First-principles data

We ran DFT-PBEsol on Pd_{Sb} in gray antimony (Sb) (on 1 of 32 sublattice sites) and found that its density of states N(E) averaged over approximately EF ± 0.4 eV is 0.374 states/eV per atom.
We ran DFT-HSE06 on Mn5ZnGa2 [#139] (remark: doubtful: it includes the strain energy of another functional's geometry) and found that its E_form is 0.33 eV per atom.
When Cs_{Rb} (6-fold site) in Rb3RhH6 [#225] (on 1 of 12 sublattice sites) is calculated with DFT-HSE06, the ΔE_sub is 0.22 eV.
When neutral v_{Te} (site 2 of 2) in Cd7HgS6Te2 [#156] (48-atom cell, μi = μi(pure element)) is calculated with DFT-r2SCAN, the formation energy is 1.65 eV.
When a Ba3Pd2Cu2(010) slab [#12] (10.9 Å thick) is calculated with DFT-r2SCAN, the density of states N(E) averaged over approximately EF ± 0.2 eV is 0.494 states/eV per atom.
We ran r²SCAN+rVV10 on the (110) surface of Y2RuNi [Fm-3m] (7.1 Å film) and found that its surface energy is 1.69 J m⁻².
We ran MACE-MPA-0 (machine-learned potential) on ThCr2Si2-type HoFe2Si2 [I4/mmm] and found that its volume is 14.9 Å3/atom.
We ran DFT-r2SCAN on neutral v_{Cr} in Sc2MoCr [#99] (32-atom cell, μi = μi(pure element)) and found that its formation energy is 1.32 eV.